Calculated properties

At the PBE+D3 level, La2Si3O9 (P6_3/m) shows a formation energy from the elements of -3.05 eV/atom.
According to SevenNet-l3i5 (machine-learned potential), CoNiSi4 (R-3m) has a formation energy from the elements of -0.45 eV/atom.